{"compound": "single V atom on freestanding GaSe monolayer with one Se vacancy in the top Se layer", "method": "rev-vdW-DF2 on r²SCAN+rVV10 geometries", "remark": "not checked against measurements; a trap on the path costs more to leave; from below, a trap on the path costs more to leave; assumes that the spin changes freely; leaving the opening costs more", "ΔE‡ for downward passage through the sheet, relative to the landing site on the upper face [eV]": 1.03, "Eb(bottom→top) through the sheet, referenced to the landing site [eV]": 0.23}
{"compound": "single Cs atom on freestanding 1T-HfS₂ monolayer with one S vacancy in the top S layer", "method": "r²SCAN+rVV10", "remark": "not checked against measurements; may not be converged", "ΔE‡ for downward passage through the sheet, relative to the landing site on the upper face [eV]": 6.29, "Eb(bottom→top) through the sheet, referenced to the landing site [eV]": 6.13}
{"compound": "one Pb atom on free-standing pristine monolayer 1T-PtS2", "method": "rev-vdW-DF2 on r²SCAN+rVV10 geometries", "remark": "not checked against measurements", "penetration barrier through the sheet from the landing site [eV]": 3.44}
{"compound": "one cesium adatom on unsupported graphene with a 555–777 reconstructed divacancy", "method": "HSE06+rVV10 on r²SCAN+rVV10 geometries", "remark": "not checked against measurements", "penetration barrier through the sheet from the landing site [eV]": 14.58}
{"compound": "Ca single atom on defective free-standing 1H-MoSe₂ monolayer with a seven-atom vacancy (1 Mo + its 6 Se neighbours)", "method": "rev-vdW-DF2 on r²SCAN+rVV10 geometries", "remark": "not checked against measurements; the empty opening is metastable; assumes that the spin changes freely; leaving the opening costs more", "penetration barrier through the sheet from the landing site [eV]": 0.21}
{"compound": "one O atom on free-standing graphene with a single C vacancy whose 3 rim atoms are replaced by N", "method": "HSE06-D3(BJ) on r²SCAN+rVV10 geometries", "remark": "r2SCAN+rVV10 missed the one such barrier measured; bonds of the sheet break open; partly strain, at r2SCAN+rVV10's lattice constant", "penetration barrier through the sheet from the landing site [eV]": 2.49, "E(TS) − E(sheet) − E(free atom) for passage through the sheet [eV]": -0.19, "saddle-point energy for passage through the sheet, referenced to ½ O₂ [eV]": 2.49, "energy relative to an adatom on the pristine sheet, at the transition state for passing through [eV]": 1.41}
{"compound": "one Re atom on free-standing monolayer 1T-TiS2 with one S vacancy in the upper face", "method": "r²SCAN+rVV10", "remark": "not checked against measurements; a trap on the path costs more to leave", "ΔE‡ for downward passage through the sheet, relative to the landing site on the upper face [eV]": 0.56, "Eb(bottom→top) through the sheet, referenced to the landing site [eV]": 1.13}
{"compound": "Ga single atom + 2 V_S (adjacent, both top layer) in free-standing 1H-WS₂ monolayer", "method": "rev-vdW-DF2 on r²SCAN+rVV10 geometries", "remark": "not checked against measurements", "ΔE‡ for downward passage through the sheet, relative to the landing site on the upper face [eV]": 4.15, "Eb(bottom→top) through the sheet, referenced to the landing site [eV]": 3.80}
{"compound": "Mg single atom + 2 V_Se (adjacent, both top layer) in free-standing 1H-WSe₂ monolayer", "method": "HSE06+rVV10 on r²SCAN+rVV10 geometries", "remark": "not checked against measurements; assumes that the spin changes freely", "ΔE‡ for downward passage through the sheet, relative to the landing site on the upper face [eV]": 3.77, "Eb(bottom→top) through the sheet, referenced to the landing site [eV]": 2.45}
{"compound": "isolated Nb atom on free-standing monolayer 1H-MoS₂ with one ring bounded by three vacant S columns", "method": "rev-vdW-DF2 on r²SCAN+rVV10 geometries", "remark": "not checked against measurements; leaving the opening costs more", "penetration barrier through the sheet from the landing site [eV]": 2.18}
{"compound": "one Cs atom on free-standing monolayer 1H-MoSe2 with one Mo vacancy", "method": "RPBE on r²SCAN+rVV10 geometries", "remark": "not checked against measurements; assumes that the spin changes freely", "penetration barrier through the sheet from the landing site [eV]": 5.07}
{"compound": "one Ag atom on free-standing pristine monolayer WSe₂ in the 1H phase, under 4% biaxial tension", "method": "HSE06+rVV10 on r²SCAN+rVV10 geometries", "remark": "not checked against measurements", "penetration barrier through the sheet from the landing site [eV]": 2.30}
{"compound": "single Se atom on free-standing graphene with a six-atom, one-ring hole whose 6 edge atoms are each terminated by one H", "method": "rev-vdW-DF2 on r²SCAN+rVV10 geometries", "remark": "r2SCAN+rVV10 missed the one such barrier measured; the atom probably desorbs more easily than it passes; partly strain, at r2SCAN+rVV10's lattice constant", "penetration barrier through the sheet from the landing site [eV]": 1.09}
{"compound": "single S atom on free-standing graphene with a six-atom, one-ring hole whose 6 edge atoms are each terminated by one H", "method": "RPBE-D3(0) on r²SCAN+rVV10 geometries", "remark": "r2SCAN+rVV10 missed the one such barrier measured; a trap on the path costs more to leave; partly strain, at r2SCAN+rVV10's lattice constant", "penetration barrier through the sheet from the landing site [eV]": 1.10}
{"compound": "one Zn atom on free-standing monolayer 1H-MoTe2 with one Te vacancy in the upper face", "method": "rev-vdW-DF2 on r²SCAN+rVV10 geometries", "remark": "not checked against measurements; assumes that the spin changes freely", "ΔE‡ for downward passage through the sheet, relative to the landing site on the upper face [eV]": 2.77, "Eb(bottom→top) through the sheet, referenced to the landing site [eV]": 1.66}
{"compound": "single Y atom on free-standing monolayer 1H-MoTe₂ with a single Mo vacancy", "method": "rev-vdW-DF2 on r²SCAN+rVV10 geometries", "remark": "not checked against measurements; a trap on the path costs more to leave; leaving the opening costs more", "penetration barrier through the sheet from the landing site [eV]": 0.55}